{"compound": "Ge(100)-(2×1), with one H on each dimer atom, after adsorbing 4.7 HCl per nm²", "system": "reaction HCl(g) → HCl(surface, split or whole), 1.28 nm² cell", "method": "r2SCAN+rVV10", "remark": "this method missed its lab check on metals; a rebuilt layer, which a real surface needn't reach", "average reaction energy from zero to this coverage [eV]": -0.48, "avg. reaction energy, initial coverage 3.1 nm⁻², final coverage as stated [eV]": -0.40}
{"compound": "excess carbon atom in a-Ta50Si20N30", "system": "in one cell, at the most stable site, with nearby atoms Ta 2.16, Ta 2.19, Ta 2.21, Ta 2.21, Ta 2.26, Ta 2.76 Å away, without zero-point energy", "method": "r²SCAN", "remark": "not checked against measurements; a cell of the glass isn't fully settled; a most stable site has a host atom moved to another place, and a lower one may have been missed; a learned potential made the glass", "E_s at the most stable site per atom (diamond reference) [eV]": -0.66}
{"compound": "added Ni atom in a-Si4O5N2", "system": "charge 0, mean over cells", "method": "r²SCAN", "remark": "not checked against measurements; a learned potential made the glass; a saddle is unconfirmed", "diffusion barrier for 10 Å of travel starting at the global-minimum site [eV]": 2.61}
{"compound": "In2O3 with an amorphous structure", "system": "reaction In-O + NH3 → In-NH2 + H-O of one molecule with one In-O bond, at one 2.16 Å bond picked as typical, with the attacked In bonded to 6 O, and the leaving O to 4 In at angles of 100°, 110° and 127° to the bond", "method": "rev-vdW-DF2 on r2SCAN+rVV10 geometries", "remark": "not checked against measurements; a learned potential made the glass; other bonds change too; the search is unsure in glasses with a metal", "energy of the molecular precursor state relative to the gas-phase molecule plus the empty glass [eV]": 2.49}
{"compound": "a-In-Ga-O (cation ratio In:Ga = 1:2)", "system": "In atom (bonded to 6 O; 2.71 Å from the defect) at interstitial H (charge -1; as a hydroxyl; nearest metals Ga at 2.5 Å, In at 2.7 Å, Ga at 2.8 Å, Ga at 3.0 Å and In at 3.1 Å)", "method": "r²SCAN", "remark": "not checked against measurements; a learned potential made the glass; metals trap two of the electrons, and in HSE06 such forms are almost never as stable as charge +1; without the cell's charged background, about 0.2 eV higher per unit of positive charge; with the core hole its sign may differ", "In 1s BE shift (initial state only) vs. mean In BE of the defect-free film [eV]": -0.41, "initial-state In 1s core-level shift (CLS) from the same atom's binding energy in the pristine structure [eV]": -0.06}
{"compound": "Hf0.5Zr0.5O2 (Pca2₁)", "system": "(101) film at -3% biaxial strain, one quasi-random Hf16Zr16O64 cell, uniform polarization reversal with the polar and spacer layers swapping roles", "method": "LDA", "remark": "not checked against measurements", "switched charge density along c divided by two (P_s) [μC/cm²]": 63.0}
{"compound": "solute Cu atom at the [1-10] symmetric tilt CSL boundary Σ19(331) in FCC Al", "system": "one solute atom per 0.87 nm²", "method": "r²SCAN", "remark": "only its sign was checked against measurements", "Rice-Wang change in cleavage work per impurity atom (negative when embrittling), impurity at its minimum-energy site on either cleaved surface [eV]": 0.23, "solute-induced change in work of separation, with the solute at its most stable site on either fracture surface [J/m^2]": 0.04}
{"compound": "a Si dangling bond (backed by three Si) near the interface of Al2O3 on Si(001)", "system": "0.5 Å into the Si from interface 2, the lower (001) face of Si against Al2O3, total charge 0, reaction: Si• + NH3 → Si-NH2 + H", "method": "LC-ωPBE", "remark": "one path at one site in one model; the bonds that change differ from those named; the end is hardly a minimum; the products have a lower arrangement; not checked against measurements", "activation energy of the reverse reaction [eV]": 0.04}
{"compound": "amorphous Ga-Zn oxide (Ga:Zn = 5:1)", "system": "O atom (bonded to 3 Ga; 2.55 Å from the defect) at an O vacancy holding one H (charge -1; as H on metal; the missing O was bonded to 3 Ga; nearest metals Ga at 1.8 Å, Ga at 1.8 Å, Ga at 2.5 Å, Ga at 3.4 Å and Ga at 3.7 Å)", "method": "LAK on r2SCAN geometries", "remark": "such values missed their lab check; a learned potential made the glass; metals trap two of the electrons", "¹⁷O QCC (C_Q) [MHz]": 4.75}
{"compound": "bare Co(0001)", "system": "C atom (bonded to 3 H and C; one of 3 alike) of intact adsorbed tBuCOOH, coverage 1.19 per nm²", "method": "r2SCAN ΔSCF on r2SCAN+rVV10 geometries", "remark": "its lab check passed, but had no case like this; the hole is probably overscreened in this small cell; a charge-transfer final state, so the main line may lie higher", "E_B(C 1s) (E_F = 0, calibrated to one experimental line) [eV]": 285.97}
{"compound": "GaAs(110)-supported Mg_2 cluster (bare support)", "system": "unreacted with the surface", "method": "HSE06+D3(BJ)//r2SCAN+rVV10", "remark": "the same calculation in r2SCAN+rVV10 missed its lab check", "relative energy of the upright or heaped isomer with respect to the flat-lying isomer [eV]": 0.73}
{"compound": "H_i near the amorphous-SiO2/β-Ga2O3(010) heterointerface", "system": "3.4 Å into the amorphous SiO2 from interface 1, bonded to 1 O at charge +1, bonded to 1 Si at charge -1", "method": "TASK", "remark": "one site in one model; a metastable level in HSE06; its depth differs with its charge; the same calculation in HSE06 missed its lab check", "ε(0/-1) above the β-Ga2O3 valence band maximum [eV]": 2.22}
{"compound": "a-In-Zn-O (cation ratio In:Zn = 5:1)", "system": "O atom (bonded to 4 In; 3.11 Å from the defect) at interstitial H (charge -1; as a hydroxyl; nearest metals In at 2.5 Å, In at 2.5 Å, In at 2.6 Å, In at 2.9 Å and In at 2.9 Å)", "method": "LAK on r2SCAN geometries", "remark": "such values missed their lab check; a learned potential made the glass; the structure isn't a minimum in HSE06; it may ionize in a larger cell; metals trap two of the electrons, and in HSE06 such forms are almost never as stable as charge +1; includes a lasting rearrangement of the glass", "¹⁷O QCC (C_Q) [MHz]": 2.24}
{"compound": "excess hydrogen atom in a-Ti42C17N41", "system": "in one cell, at the most stable site, with nearby atoms C 1.10, C 2.15, Ti 2.34 Å away, without zero-point energy", "method": "PBEsol on rescaled r2SCAN geometries", "remark": "not checked against measurements; a learned potential made the glass", "ΔE_sol per atom from H2(g) at the lowest-energy site [eV]": -0.76}
{"compound": "planar-constrained hexagonal h-ZnO with 16.7% of the cations replaced by Li and 16.7% by In", "system": "stress-free, one quasi-random Zn32Li8In8O48 cell", "method": "LDA", "remark": "not checked against measurements", "a lattice parameter [Å]": 3.428, "lattice constant c [Å]": 4.425}
{"compound": "octafluorocyclobutane adsorbed on bare AlN(10-10)", "system": "coverage 1.08 per nm², intact", "method": "r2SCAN+rVV10", "energy cost of deforming the surface to its adsorbed geometry [eV]": 0.02, "adsorbate distortion energy [eV]": 0.05, "interaction energy between the distorted adsorbate and distorted surface [eV]": -0.69, "non-local van der Waals contribution to the adsorption energy [eV]": -0.32}
{"compound": "V_Si near the SiO2/Si0.75Ge0.25(001) interface (Si0.75Ge0.25 pseudomorphic to Si)", "system": "0.9 Å into the Si0.75Ge0.25 from interface 1", "method": "HSE", "remark": "one site in one model; one charge is only metastable; the defect moves or rebonds away from this site; includes a wider rearrangement of the stack; its rebonding leaves an atom further out short of a bond; this method missed its lab check", "(-1/-2) charge transition level above the VBM of Si0.75Ge0.25 [eV]": 1.06}
{"compound": "gas-phase reaction CpRh(CO)2 + PH3 → Rh(PH2)(CO)2 + C5H6", "method": "transition-state theory with Eckart tunneling on ωB97M-V//ωB97X-D3(BJ)", "remark": "this method missed its lab check on rates", "high-pressure-limit log₁₀(reaction efficiency per collision) at 100 °C": -19.8, "high-pressure-limit log₁₀(reaction efficiency per collision) at 200 °C": -16.6, "high-pressure-limit log₁₀(reaction efficiency per collision) at 300 °C": -14.5, "high-pressure-limit log₁₀(reaction efficiency per collision) at 400 °C": -13.0}
{"compound": "β-Ga2O3 (C2/m) with 4.17% Re occupancy of the Ga sublattice (N_Re = 1.6×10²¹ cm⁻³)", "system": "periodic array of neutral dopants, site beside 6 O, at the undoped r2SCAN lattice, site symmetry m, no spin-orbit coupling", "method": "TASK on r2SCAN geometries", "remark": "not checked against measurements; one dopant per cell can't show mixed charge states; dopant states pin the Fermi level, so the carrier count is an estimate", "n/N_D": 0.03}
{"compound": "ordered Mg0.5Zn0.5O", "space_group": "Pmc21, orthorhombic", "system": "Ir-for-Zn substitution (IrZn), an ordered alloy", "method": "HSE", "Ir–O nearest-neighbour bond length for charge 0 [Å]": 2.07, "off-center displacement of Ir (charge state 0) [Å]": 0.17, "Ir–O nearest-neighbour bond length for charge -1 [Å]": 1.93, "off-center displacement of Ir (charge state -1) [Å]": 0.63}
{"compound": "Ta diffusion along the symmetric tilt grain boundary of hcp Ru with boundary plane (11-21) and tilt axis [1-100]", "method": "GGA-PBEsol", "remark": "the same calculation in r2SCAN missed its lab check", "migration energy of the Ta–vacancy pair on Ru sites along [1-100] [eV]": 1.65, "migration energy of the Ta–vacancy pair on Ru sites along [11-2-6] [eV]": 1.65}
{"compound": "H_i defect in amorphous Ga-Zn oxide, cation ratio Ga:Zn = 1:1", "system": "162-atom sample no. 4", "method": "r2SCAN + transition-state theory", "remark": "a learned potential made the glass; the activation energy is too high, to judge by measurements", "log10 diffusion coefficient (cm²/s) of the defect with charge +1 at T = 100 °C": -15.2, "log10 diffusion coefficient (cm²/s) of the defect with charge +1 at T = 200 °C": -12.4, "log10 diffusion coefficient (cm²/s) of the defect with charge +1 at T = 300 °C": -10.6, "log10 diffusion coefficient (cm²/s) of the defect with charge +1 at T = 400 °C": -9.4}
{"compound": "a-Si2N2O (1.7 NH2 nm⁻², 3.4 OH nm⁻², 3.4 NH nm⁻²)", "system": "etch step (*NH)2(*O)SiF + HF(g) → (*NH)2SiF2 + *OH (HF breaking the Si-O back bond, with a neighbouring group of the surface as the proton's relay), at the Si that starts bonded to F at 1.59, O at 1.64, N at 1.69 and N at 1.71 Å, whose 1.64 Å bond breaks, 1.18 nm² cell", "method": "r2SCAN+rVV10", "remark": "one patch of a glass that a learned potential made; one site of one small amorphous model; the surface is metastable, as it has a lower form", "change in zero-point energy from the adsorbed reactant to the transition state [eV]": -0.09, "zero-point correction to the barrier measured from the separated reactants [eV]": -0.04, "ΔE_ZPE of adsorption into the pre-reaction state [eV]": 0.05}
{"compound": "a-Ga-Zn-O (cation ratio Ga:Zn = 1:2)", "system": "Zn atom (bonded to 4 O at 1.94 to 2.02 Å) (the lower in coupling of 2 such), defect-free, quenched sample 7", "method": "r²SCAN", "remark": "such values missed their lab check; a learned potential made the glass", "nuclear quadrupole coupling constant C_Q of ⁶⁷Zn [MHz]": -13.7, "η_Q": 0.46}